First-principles data

PBEsol run on PbSrHfTiO6 (space group Pmm2), Zr substituting for Hf, 1 in 4 (remark: doubtful) finished: substitution energy E_sub = 0.23 eV
r²SCAN run on GaAl₅As₆ (space group Pmm2, No. 25), phosphorus atom occupying an arsenic lattice site (site 1 of 4), 1 of 12 replaced finished: substitution energy E_sub = -0.17 eV
WC run on CuMnO₂ (space group P1̄, No. 2), silver atom occupying a copper lattice site, 1 of 8 replaced (remark: doubtful: it includes the strain energy of another functional's geometry) finished: substitution energy E_sub = 0.37 eV
r²SCAN run on beta-NaS (space group P6₃/mmc, No. 194), bromine atom occupying a sulfur lattice site, 1 of 16 replaced (remark: doubtful: it includes the strain energy of another functional's geometry) finished: substitution energy E_sub = -0.45 eV